DFT results

According to PET-OMat-S (machine-learned potential), Hf₂RuGe₂ (P4/mbm, tetragonal) has a second-order elastic constant C44 of 90.92 GPa, a polycrystalline Poisson's ratio ν (Hill average) of 0.277, a longitudinal wave velocity of the polycrystalline aggregate of 4.776 km s⁻¹, a polycrystalline shear wave velocity of 2.651 km s⁻¹ and a Debye temperature from elastic constants of 339.9 K.